r²SCAN gives Se on O's site in YAG (Y3Al5O12) (Ia-3d) a distance from the Se atom to its nearest neighbour, Al (charge +1) of 2.25 Å, a displacement of the Se atom from the lattice site (charge +1) of 0.45 Å, a distance from the Se atom to its nearest neighbour, Al (charge 0) of 2.19 Å and a displacement of the Se atom from the lattice site (charge 0) of 0.30 Å.